Relaxed structures from a DFT study of the ligand transfer F* + AlH(CH3)2 → H* + AlF(CH3)2, which hands H to a top Si atom (originally bonded to 3 O and 1 F) on amorphous SiO2 with 4.1 F per nm²

They can include metastable forms and reference structures, such as a clean host or a free molecule. Learned potentials proposed many of the starting structures, and made any amorphous part.

A slab (AlC2F6H13O54Si29), relaxed in r2SCAN+rVV10 with the first 43 atoms held:
105
Lattice="12.0481 0 0 -0.1842 12.0409 0 0 0 27.5" pbc="T T F"
H 6.495 8.504 6
H 1.397 2.37 6.221
H 5.891 4.253 6.189
H 11.44 11.547 6.235
O 0.269 11.591 6.618
O 0.771 2.226 6.933
O 8.161 3.645 7.092
H 10.633 4.226 7.212
Si 6.606 3.958 7.436
Si 6.571 8.685 7.449
Si 0.771 0.764 7.654
O 7.192 10.182 7.743
H 2.94 4.14 7.884
Si 9.444 3.98 8.027
O 5.941 2.668 8.148
O 7.549 7.546 8.092
O 5.076 8.57 8.086
O 2.237 0.405 8.21
O 6.488 5.182 8.481
O 9.145 0.083 8.704
O 11.695 0.874 8.784
O 9.067 5.368 8.81
O 3.884 10.753 8.875
O 9.703 2.679 8.951
Si 7.654 6.183 8.968
Si 7.948 10.878 9
Si 3.326 0.06 9.347
Si 10.2 1.178 9.301
Si 2.994 4.342 9.335
Si 4.285 9.267 9.312
Si 5.335 2.545 9.649
O 8.806 9.659 9.647
O 4.435 1.199 9.654
O 2.707 5.875 9.705
O 2.968 8.441 9.835
O 4.384 3.811 9.963
O 1.833 3.47 10.075
O 6.863 11.426 10.101
O 7.36 6.45 10.524
O 5.329 9.28 10.562
Si 2.962 7.071 10.73
O 2.308 11.819 10.685
O 6.532 2.605 10.753
O 10.306 1.11 10.919
Si 9.233 9.624 11.226
O 11.591 3.351 11.393
O 4.44 6.921 11.378
Si 1.16 3.305 11.527
O 8.936 3.239 11.633
O 9.224 8.068 11.609
O 10.67 10.273 11.573
Si 7.013 11.51 11.711
Si 10.342 2.455 11.843
O 1.748 7.092 11.8
Si 7.989 7.058 11.886
Si 5.26 8.245 11.857
Si 7.55 2.476 11.969
O 7.849 0.888 12.122
O 1.636 1.89 12.128
O 8.086 10.37 12.11
Si 2.111 0.346 12.16
O 1.573 4.552 12.466
O 6.699 7.846 12.483
O 5.607 11.362 12.479
O 11.475 6.125 12.748
O 0.681 11.513 12.717
Si 1.054 6.042 12.834
O 8.711 5.996 12.869
O 4.344 8.862 13.026
Si 11.349 10.726 12.986
O 3.421 0.284 13.114
O 10.448 2.072 13.408
O 7.023 2.941 13.423
Si 10.131 6.092 13.666
Si 4.666 11.867 13.716
O 10.255 11.573 13.845
O 11.644 9.397 13.854
O 1.558 6.399 14.317
Si 9.93 0.938 14.42
O 5.666 0.983 14.491
F 10.18 4.779 14.534
O 10.134 7.377 14.639
Si 4.188 9.118 14.609
Si 6.973 1.905 14.679
H 1.664 2.634 14.68
O 8.366 1.053 14.792
O 4.408 10.7 14.802
O 2.747 8.635 15.115
Si 11.094 8.579 15.135
H 0.301 3.577 15.287
H 1.207 11.453 15.324
F 5.299 8.333 15.395
Si 1.751 7.438 15.532
C 1.146 2.948 15.589
F 10.696 1.185 15.809
F 6.81 2.728 15.996
O 0.313 8.026 15.957
H 1.833 3.604 16.135
F 10.236 9.505 16.063
C 1.065 11.694 16.383
Al 0.555 1.459 16.723
F 2.357 6.667 16.75
H 0.431 10.92 16.826
H 2.051 11.582 16.849
H 12.014 1.782 18.162

A slab (AlC2F6H13O54Si29), relaxed in r2SCAN+rVV10 with the first 43 atoms held:
105
Lattice="12.0481 0 0 -0.1842 12.0409 0 0 0 27.5" pbc="T T F"
H 6.495 8.504 6
H 1.397 2.37 6.221
H 5.891 4.253 6.189
H 11.44 11.547 6.235
O 0.269 11.591 6.618
O 0.771 2.226 6.933
O 8.161 3.645 7.092
H 10.633 4.226 7.212
Si 6.606 3.958 7.436
Si 6.571 8.685 7.449
Si 0.771 0.764 7.654
O 7.192 10.182 7.743
H 2.94 4.14 7.884
Si 9.444 3.98 8.027
O 5.941 2.668 8.148
O 7.549 7.546 8.092
O 5.076 8.57 8.086
O 2.237 0.405 8.21
O 6.488 5.182 8.481
O 9.145 0.083 8.704
O 11.695 0.874 8.784
O 9.067 5.368 8.81
O 3.884 10.753 8.875
O 9.703 2.679 8.951
Si 7.654 6.183 8.968
Si 7.948 10.878 9
Si 3.326 0.06 9.347
Si 10.2 1.178 9.301
Si 2.994 4.342 9.335
Si 4.285 9.267 9.312
Si 5.335 2.545 9.649
O 8.806 9.659 9.647
O 4.435 1.199 9.654
O 2.707 5.875 9.705
O 2.968 8.441 9.835
O 4.384 3.811 9.963
O 1.833 3.47 10.075
O 6.863 11.426 10.101
O 7.36 6.45 10.524
O 5.329 9.28 10.562
Si 2.962 7.071 10.73
O 2.308 11.819 10.685
O 6.532 2.605 10.753
O 10.303 1.109 10.919
Si 9.234 9.621 11.224
O 11.591 3.346 11.397
O 4.441 6.92 11.376
Si 1.16 3.302 11.528
O 8.935 3.236 11.639
O 9.223 8.065 11.609
O 10.67 10.27 11.563
Si 7.013 11.506 11.711
Si 10.341 2.45 11.846
O 1.752 7.089 11.804
Si 7.99 7.056 11.887
Si 5.261 8.244 11.855
Si 7.549 2.473 11.969
O 7.847 0.885 12.125
O 1.64 1.891 12.131
O 8.082 10.364 12.108
Si 2.106 0.343 12.16
O 1.564 4.548 12.477
O 6.698 7.843 12.484
O 5.606 11.359 12.48
O 11.471 6.131 12.74
O 0.668 11.512 12.691
Si 1.048 6.043 12.834
O 8.711 5.997 12.875
O 4.344 8.861 13.025
Si 11.347 10.722 12.981
O 3.417 0.276 13.113
O 10.447 2.063 13.412
O 7.017 2.94 13.423
Si 10.134 6.091 13.667
Si 4.661 11.863 13.714
O 11.628 9.379 13.83
O 10.219 11.557 13.815
O 1.541 6.397 14.323
Si 9.916 0.918 14.406
O 5.657 0.982 14.492
F 10.199 4.771 14.525
Si 4.191 9.115 14.608
Si 6.964 1.904 14.678
H 1.189 2.575 14.658
O 10.141 7.366 14.654
O 8.358 1.053 14.797
O 4.406 10.697 14.805
O 2.755 8.626 15.119
Si 11.091 8.587 15.13
F 5.307 8.335 15.392
Si 1.744 7.441 15.533
H 0.621 11.531 15.549
C 1.355 2.471 15.733
F 10.693 1.138 15.801
H 2.437 2.542 15.887
F 6.801 2.726 15.996
O 0.315 8.049 15.958
F 10.226 9.513 16.052
H 0.915 3.35 16.217
Al 0.616 0.808 16.456
F 2.338 6.666 16.756
C 0.272 0.55 18.354
H 11.364 11.838 18.534
H 1.172 0.197 18.867
H 12.011 1.468 18.86

A slab (F5H7O54Si29), relaxed in r2SCAN+rVV10 with the first 43 atoms held:
95
Lattice="12.0481 0 0 -0.1842 12.0409 0 0 0 27.5" pbc="T T F"
H 6.495 8.504 6
H 1.397 2.37 6.221
H 5.891 4.253 6.189
H 11.44 11.547 6.235
O 0.269 11.591 6.618
O 0.771 2.226 6.933
O 8.161 3.645 7.092
H 10.633 4.226 7.212
Si 6.606 3.958 7.436
Si 6.571 8.685 7.449
Si 0.771 0.764 7.654
O 7.192 10.182 7.743
H 2.94 4.14 7.884
Si 9.444 3.98 8.027
O 5.941 2.668 8.148
O 7.549 7.546 8.092
O 5.076 8.57 8.086
O 2.237 0.405 8.21
O 6.488 5.182 8.481
O 9.145 0.083 8.704
O 11.695 0.874 8.784
O 9.067 5.368 8.81
O 3.884 10.753 8.875
O 9.703 2.679 8.951
Si 7.654 6.183 8.968
Si 7.948 10.878 9
Si 3.326 0.06 9.347
Si 10.2 1.178 9.301
Si 2.994 4.342 9.335
Si 4.285 9.267 9.312
Si 5.335 2.545 9.649
O 8.806 9.659 9.647
O 4.435 1.199 9.654
O 2.707 5.875 9.705
O 2.968 8.441 9.835
O 4.384 3.811 9.963
O 1.833 3.47 10.075
O 6.863 11.426 10.101
O 7.36 6.45 10.524
O 5.329 9.28 10.562
Si 2.962 7.071 10.73
O 2.308 11.819 10.685
O 6.532 2.605 10.753
O 10.303 1.106 10.918
Si 9.238 9.623 11.225
O 11.589 3.343 11.381
O 4.441 6.92 11.378
Si 1.155 3.301 11.525
O 8.936 3.236 11.63
O 9.224 8.067 11.609
O 10.678 10.266 11.572
Si 7.019 11.51 11.71
Si 10.34 2.448 11.847
O 1.752 7.087 11.804
Si 7.989 7.058 11.885
Si 5.262 8.245 11.854
Si 7.551 2.476 11.968
O 7.845 0.889 12.121
O 1.64 1.893 12.138
O 8.091 10.369 12.108
Si 2.113 0.346 12.161
O 1.555 4.544 12.481
O 6.698 7.845 12.485
O 5.611 11.352 12.478
O 11.468 6.135 12.733
O 0.687 11.514 12.73
Si 1.045 6.043 12.833
O 8.707 5.994 12.869
O 4.342 8.861 13.021
Si 11.343 10.739 12.987
O 3.428 0.284 13.112
O 10.456 2.08 13.409
O 7.019 2.945 13.42
Si 10.13 6.096 13.658
Si 4.675 11.866 13.711
O 10.247 11.588 13.828
O 11.643 9.415 13.866
O 1.535 6.392 14.326
O 5.673 0.98 14.489
Si 9.96 0.955 14.456
F 10.201 4.791 14.535
O 10.126 7.385 14.628
Si 4.158 9.123 14.598
Si 6.985 1.903 14.674
O 8.375 1.063 14.787
O 4.405 10.7 14.8
Si 11.083 8.584 15.132
O 2.7 8.666 15.081
F 5.237 8.316 15.411
Si 1.748 7.433 15.552
F 10.726 1.182 15.806
F 6.803 2.728 15.99
O 0.296 8.032 15.965
F 10.224 9.505 16.066
H 2.336 6.732 16.691
